First-principles data

CpH adsorbed on Mo(321)
functional: detailed balance with unit sticking on optB88-vdW//rev-vdW-DF2
remark: the same calculation in rev-vdW-DF2 missed its lab check on binding energies
log10(k$_{des}$/s⁻¹) at 200 °C: -8.5
log10(k$_{des}$/s⁻¹) at 300 °C: -4.0
log10(k$_{des}$/s⁻¹) at 400 °C: -0.8

RhF$_{4}$ adsorbed on the Rh (111) facet
functional: detailed balance with unit sticking on r2SCAN+rVV10//rev-vdW-DF2
remark: the same calculation in rev-vdW-DF2 missed its lab check on binding energies; the slab's lower magnetic state isn't used
log10(k$_{des}$/s⁻¹) at 200 °C: -30.4
log10(k$_{des}$/s⁻¹) at 300 °C: -22.1
log10(k$_{des}$/s⁻¹) at 400 °C: -16.3

O$_{2}$ adsorbed on the Ru (10$\bar{1}$1) facet
functional: detailed balance with unit sticking on optB88-vdW//rev-vdW-DF2
remark: the same calculation in rev-vdW-DF2 missed its lab check on binding energies; some starts fell apart, so it may be short-lived
log10(k$_{des}$/s⁻¹) at 200 °C: -9.6
log10(k$_{des}$/s⁻¹) at 300 °C: -5.1
log10(k$_{des}$/s⁻¹) at 400 °C: -2.0

TiCl$_{4}$ on the Si-terminated (111) surface of C54-phase TiSi$_{2}$
functional: detailed balance with unit sticking on r2SCAN+rVV10//rev-vdW-DF2
remark: the same calculation in rev-vdW-DF2 missed its lab check on binding energies
log10(k$_{des}$/s⁻¹) at 200 °C: 8.9
log10(k$_{des}$/s⁻¹) at 300 °C: 10.1
log10(k$_{des}$/s⁻¹) at 400 °C: 11.0

cyclo-C(CH$_{2}$CH$_{3}$)CH$_{2}$CH$_{2}$CH$_{2}$CH adsorbed on Ni(111)
functional: detailed balance with unit sticking on r2SCAN+rVV10//rev-vdW-DF2
remark: the same calculation in rev-vdW-DF2 missed its lab check on binding energies
log10(k$_{des}$/s⁻¹) at 200 °C: 3.7
log10(k$_{des}$/s⁻¹) at 300 °C: 6.2
log10(k$_{des}$/s⁻¹) at 400 °C: 7.9

CO adsorbed on Si-terminated hexagonal MoSi2(10-11)
functional: detailed balance with unit sticking on rev-vdW-DF2
remark: this method missed its lab check on binding energies
log10(k$_{des}$/s⁻¹) at 200 °C: 1.8
log10(k$_{des}$/s⁻¹) at 300 °C: 4.2
log10(k$_{des}$/s⁻¹) at 400 °C: 5.9

CF$_{4}$ adsorbed on the Ir (111) facet
functional: detailed balance with unit sticking on r2SCAN+rVV10//rev-vdW-DF2
remark: the same calculation in rev-vdW-DF2 missed its lab check on binding energies
log10(k$_{des}$/s⁻¹) at 200 °C: 12.4
log10(k$_{des}$/s⁻¹) at 300 °C: 12.7
log10(k$_{des}$/s⁻¹) at 400 °C: 12.8

Al(iPr-amd)(C2H5)2 adsorbed on Al/Ni-terminated NiAl(110), iPr-amd: N,N'-diisopropylacetamidinate
functional: detailed balance with unit sticking on optB88-vdW//rev-vdW-DF2
remark: the same calculation in rev-vdW-DF2 missed its lab check on binding energies
log10(k$_{des}$/s⁻¹) at 200 °C: 7.1
log10(k$_{des}$/s⁻¹) at 300 °C: 9.1
log10(k$_{des}$/s⁻¹) at 400 °C: 10.4